Computed values

At the r²SCAN+rVV10 level, the reaction Si-H* + SiMe3(NMe2) → Si-SiMe3* + HNMe2 (SiMe3(NMe2) = (dimethylamino)trimethylsilane) on silicon (100)-(2×1) surface in which every dimer carries one NH2 group and one hydrogen atom (NH2 always on the same side of the row) (surface cell area 1.18 nm²) (remark: the saddle covers only part of the step) shows a H-N distance at the transition state (a bond that the reaction forms) of 1.03 Å, a Si-Si distance at the transition state (a bond that the reaction forms) of 2.69 Å, a Si-H distance at the transition state (a bond that the reaction breaks) of 2.66 Å and a lower bound on the transition state's imaginary frequency of 49 cm-1. At the HSE06-D3(BJ)//r²SCAN+rVV10 level, the reaction O-H* + O-SiMe2(NMe2)* → (O)2SiMe2* + HNMe2 (later ligand exchange; following O-H* + SiMe2(NMe2)2 → O-SiMe2(NMe2)* + HNMe2; the grafted Si is bonded to one O of the surface) on amorphous InGaZnO4 with 6.9×10¹⁴ OH/cm² (1.16 nm² supercell) (remark: not checked against measurements; one patch of a glass that a learned potential made) shows a reaction energy (to the separated products, at the best site found) of 0.22 eV. According to RPBE + harmonic transition-state theory on rescaled rev-vdW-DF2 geometries and vibrations, O diffusion toward the bulk at the Rh(111) surface (1.8 × 10¹⁴ O atoms/cm², migration from the most favorable site no deeper than 2.15 Å to the most favorable one 2.15–4.3 Å deep) has a log10 of the rate constant in s⁻¹ (200 °C) of -8.4, a log10 of the rate constant in s⁻¹ (300 °C) of -4.6 and a log10 of the rate constant in s⁻¹ (400 °C) of -2.0. According to rev-vdW-DF2, Mo(321) with adsorbed N2H4 (remark: this method missed its lab check) has an adsorption energy (negative if bound) of -1.87 eV and a formation energy (against NH3(g) and H2(g)) of 0.02 eV. At the ωB97M-V//ωB97X-D3(BJ) level, the gas-phase dissociation Rh(NH2)(OAc)2⁺ → Rh(NH2)(OAc) + OAc⁺ (rearranged) (remark: not checked against measurements) shows a dissociation energy at 0 K of 2.83 eV. According to transition-state theory on rev-vdW-DF2//r²SCAN+rVV10, the reaction Ru(dmbd)(CO)3 → C9H9O3Ru* + H* (by C-H scission; Ru(dmbd)(CO)3 = tricarbonyl(2,3-dimethylbutadiene)ruthenium) at a full inhibitor layer of butylphosphonic acid (bound by BuPO3H2 → PC4H10O3* + ½ H2; 5.7 per nm²) on clean Ru(0001) surface (10 Pa gas pressure, 1.57 nm² cell) (remark: not checked against measurements; a structure isn't fully relaxed; a surface atom is drawn up, over an unknown barrier; from a constrained structure, not a true saddle; the final products' energy is unknown; the reference layer relaxed to a lower form; with estimated vibrations) has a log10 of the net rate per site in s⁻¹, ignoring competing reactions (150 °C) of -94.8, a log10 of the net rate per site in s⁻¹, ignoring competing reactions (250 °C) of -77.2 and a log10 of the net rate per site in s⁻¹, ignoring competing reactions (350 °C) of -65.3. At the transition-state theory on optB88-vdW//r²SCAN+rVV10 level, the reaction O-H* + MoCl5 → O-MoCl4* + HCl on TiN(111) ending in a complete oxygen layer at the would-be nitrogen sites, with every third O atom bonded to H (10 Pa gas pressure, 0.93 nm² cell) (remark: r2SCAN+rVV10 missed its lab check on sticking probabilities; includes a rearrangement of the surface; the saddle may be that of another motion) shows a log10 of the net rate per site in s⁻¹, ignoring competing reactions (150 °C) of 2.7, a log10 of the net rate per site in s⁻¹, ignoring competing reactions (250 °C) of 4.1, a log10 of the net rate per site in s⁻¹, ignoring competing reactions (350 °C) of 4.1 and a log10 of the net rate per site in s⁻¹, ignoring competing reactions (450 °C) of 4.1. At the rev-vdW-DF2//r²SCAN+rVV10 level, atomic O adsorbed on hydroxylated rutile SnO2(110), with 4.7 terminal OH and 4.7 bridging OH per nm² (at an adsorbate coverage of 0.78 per square nanometre) (remark: not checked against measurements; depends on the slab's thickness; at best metastable, as a reacted form is lower in r2SCAN+rVV10; a bond of the surface opens) shows an adsorption energy (negative if bound) of -1.74 eV and an adsorption energy (against half a free O2 molecule) of 1.34 eV. According to r²SCAN+rVV10, HNMe2 adsorbed on amorphous SiO2 with 4.1 OH per nm² (0.69 intact molecules per nm²) (remark: one small patch, and a learned potential made the glass; the surface is metastable, as it has a lower form; at best metastable, as a reacted form is lower in r2SCAN+rVV10) has a deformation energy of the surface of 0.34 eV, a deformation energy of the adsorbate of 0.02 eV, an interaction energy of the deformed adsorbate and surface of -1.32 eV and a nonlocal dispersion term of the adsorption energy of -0.20 eV. According to r²SCAN+rVV10, a shorted capacitor of polar (Pca21) ZrO2 (001) between Ti-ended TiN(111) electrodes (8 cation planes thick, rock-salt TiN strained to fit the film, abrupt single-domain model, polarization counted from cubic fluorite) (remark: not checked against measurements) has an out-of-plane strain in the film's middle (relative to the bulk at the same in-plane lattice) of 0.2 % and a mean out-of-plane polar cation-anion offset in the bulk of 0.29 Å. At the r2SCAN meta-GGA level, Mg on Hf's site next to N on O's site in monoclinic HfO2 (P21/c) (charge 0, at a 3-fold site of O, C1 symmetry) shows a bond length N-O (at the defect) of 1.386 Å and a net spin moment of 1 μB. According to PBEsol (partly with r²SCAN force constants) + T-matrix and Boltzmann transport, a tungsten atom occupying a carbon lattice site (W_{C}) in zinc-blende silicon carbide (BTE-RTA, T = 300 K, n_def = 1 × 10^20 cm^-3, charge q = +4, W relaxed into a vacancy–W_i-like complex, phonon–electron scattering omitted) (remark: the same calculation in r2SCAN missed its lab check on dopants that give free carriers; the defect's scattering is probably a little low; may not be converged in the phonon mesh) has a phonon frequency (below which 50% of the heat is carried) of 1.8 THz and a phonon mean free path (below which 50% of the heat is carried) of 890 nm. At the r²SCAN on r²SCAN+rVV10 geometries level, a vacuum-separated ZrO2 (010) slab containing 4 cation planes and constructed from the non-centrosymmetric orthorhombic structure (space group Pca2_1) (P ∥ c, 2 H2O(ads) per face, 27 Å² cell) (remark: not checked against measurements) shows an energy of the crystal that it was cut from relative to the bulk monoclinic (P21/c) phase of 50.0 meV per cation. According to HSE06 hybrid DFT, a rhenium atom occupying a gallium lattice site (Re_{Ga}) in wurtzite gallium(III) nitride (P63mc) has a distance from the Re atom to its nearest neighbour, N (charge +1) of 1.91 Å, a displacement of the Re atom from the lattice site (charge +1) of 0.17 Å, a distance from the Re atom to its nearest neighbour, N (charge 0) of 1.98 Å and a displacement of the Re atom from the lattice site (charge 0) of 0.22 Å. According to ωB97M-V//ωB97X-D3(BJ), the gas-phase reaction VS2⁻ → VS⁻ + S (remark: not checked against measurements; unsure, as CCSD(T) disagrees; a ground state's spin is unsure; spin-contaminated) has a dissociation energy at 0 K of 5.22 eV. At the r²SCAN molecular dynamics level, one impact of a neutral 14 eV Ar atom on graphite(0001) surface (snapshot at maximum force on the projectile, 60° off normal, 0 K slab, initial line of flight 1.80 and 0.95 Å from two outermost-layer C atoms) (remark: one trajectory, not a mean) shows a force on the projectile of 7.6 eV/Å, a distance from the projectile to the nearest C atom of 2.22 Å, a depth of the projectile (below the host's highest atom, negative above it) of -1.91 Å and a kinetic energy of the projectile of 9.98 eV. According to PBEsol ΔSCF on r²SCAN+rVV10 geometries, a Sn atom (in C6H18N3Sn; bonded to 3 N, and to 2 O of the surface) of the adsorbed product of the step O-H* + Sn(NMe2)4 → O-Sn(NMe2)3* + HNMe2 on hydroxylated w-ZnO(0001) with a bridging OH coverage of 5.6 nm⁻² (surface concentration Γ = 0.92 nm⁻²) (remark: its lab check passed, but had no case like this; the slab has an unscreened polarization field; the slab's own field lowers the top's lines by roughly 0.2 eV against the substrate's; its calibration, in a metal, may not carry over; the product may have lower forms) has a core-level Sn 3d5/2 binding energy (from the vacuum level of the adsorbate-free surface, calibrated to one measured line) of 489.05 eV. At the HSE06-D3(BJ)//r²SCAN+rVV10 level, the reaction O-H* + HfCpCl3 → O-HfCl3* + CpH (HfCpCl3 = trichloro(cyclopentadienyl)hafnium) on amorphous MoO3, OH coverage 4.1 nm⁻² (native MoOx model) (surface cell area 1.46 nm²) (remark: not checked against measurements; one patch of a glass that a learned potential made) shows a reaction energy (from the separated reactants to the adsorbed products) of -0.46 eV, a reaction energy (from the separated reactants to the separated products) of -0.10 eV, a reaction energy (from the separated reactants to the separated products, with the surface annealed) of -0.48 eV and a desorption energy of the gaseous product of 0.36 eV. According to transition-state theory on rev-vdW-DF2//r²SCAN+rVV10, the reaction Mo(CO)6 → Mo(CO)5* + CO at a full inhibitor layer of pivalic acid (bound by tBuCOOH + NH2* → C5H9O2* + NH3; 3.4 per nm²) on a-Si3N4 surface bearing 4.3 NH2 groups and 4.3 NH groups per nm² (10 Pa gas pressure, 1.16 nm² cell) (remark: not checked against measurements; from a constrained structure, not a true saddle; its edge-sharing tetrahedra may be unusually reactive; one patch of a glass that a learned potential made; the final products' energy is unknown; the slab has a lower form; with estimated vibrations) has a log10 of the net rate per site in s⁻¹, ignoring competing reactions (150 °C) of -70.7, a log10 of the net rate per site in s⁻¹, ignoring competing reactions (250 °C) of -57.3 and a log10 of the net rate per site in s⁻¹, ignoring competing reactions (350 °C) of -48.1. At the RPBE on rescaled PBEsol geometries level, the step along [1-10] on the (110) surface of RuAl (ruthenium aluminide) (Pm-3m) (unreconstructed monolayer-high step on vicinal (2 2 -1) with 6.0 Å wide terraces, second most favorable edge termination in PBEsol at the midpoint of the chemical potential range, 7-fold Ru as its least coordinated atom, Al-deficient by 0.5 atoms per step repeat compared with bulk plus terraces) (remark: such dipoles came out smaller than the few measured ones) shows a step dipole moment per period (positive if it lowers the work function) of 0.011 D. At the r²SCAN-D4//ωB97X-D3(BJ) level, the electron-attachment-induced fragmentation of vapor-phase AlFCl2 into AlCl2⁻ and neutral F (remark: not checked against measurements) shows a thermochemical threshold energy at 0 K of 4.37 eV. At the RPBE level, a single W adatom on Cu(111) (remark: the same calculation in r2SCAN+rVV10 missed its lab check on metal adatoms) shows an adsorption energy from the free atom (negative if bound) of -2.616 eV. According to PBE0-D3(BJ), the gas-phase reaction HfF3(OH) → HfF3 + OH (remark: not checked against measurements) has a bond dissociation enthalpy at 298 K of 537.9 kJ/mol and a reaction entropy at 298 K and 1 bar of 143 J/(mol K). At the r2SCAN meta-GGA level, an O atom (bonded to 1 In, 1 Ga and 1 Zn; to 2 In and 1 Ga without the defect; 3.16 Å from the defect) at interstitial H (charge -1; as H on metal; nearest metals Ga at 1.6 Å, Zn at 2.1 Å, In at 3.1 Å, Zn at 3.2 Å and In at 3.3 Å) in a-InGaZnO (In:Ga:Zn = 3:1:2) (remark: such values missed their lab check; a learned potential made the glass; usually not the lowest form at this charge; includes a lasting rearrangement of the glass) shows a quadrupole coupling C_Q of ¹⁷O of -3.94 MHz and a field-gradient asymmetry η of 0.30.